According to r²SCAN, Zn5Al (C2/m) has a DOS(EF) of 0.28 per eV per atom.

At the r²SCAN level, Ba2Sr6RhIr (Fm-3m) shows a plasma energy ħω_p of 2.15 eV, a root-mean-square Fermi velocity of 3.89 ×10⁵ m/s, a product of resistivity and mean free path of 43.4 ×10⁻¹⁶ Ω m² and a current spin polarization of -33 %.

At the r²SCAN level, SrBiF5 (Pbcm) shows a mh* along c of 3.4 m₀, a mh* along b of 13 m₀ and a hole eff. mass (a direction) of 21 m₀.

At the r²SCAN level, NdCu4Au (F-43m) shows a density of states at the Fermi energy including spin-orbit interaction of 0.35 per eV per atom.

According to r²SCAN, melilite-type Na2LiBe2F7 has a fluorine 2p occupation number per atom of 5.7 and an occupied F 2p band centre relative to the VBM of -1.39 eV.

According to r²SCAN, Ca8N4Se (F-43m) has an electric field gradient (EFG) Vzz at nitrogen nuclei of -0.75 ×10²¹ V/m², a N quadrupolar asymmetry parameter ηQ of 0.00, an absolute value of the nuclear quadrupole coupling constant of nitrogen of 0.370 MHz, a highest N NQR frequency of 0.278 MHz and an electric field gradient (EFG) Vzz at selenium nuclei of 0.00 ×10²¹ V/m².

According to r²SCAN+rVV10, C3H5CdNO2S (P212121) has a distance between the nearest nitrogen and hydrogen atoms of 1.02 Å, a distance between the nearest hydrogen and carbon atoms of 1.09 Å, a distance between the nearest carbon and oxygen atoms of 1.25 Å, a distance between the nearest carbon and sulfur atoms of 1.83 Å and a distance between the nearest cadmium and oxygen atoms of 2.25 Å.

According to r²SCAN, VMo2 (I4/mmm) has a distance between the nearest vanadium and molybdenum atoms of 2.67 Å.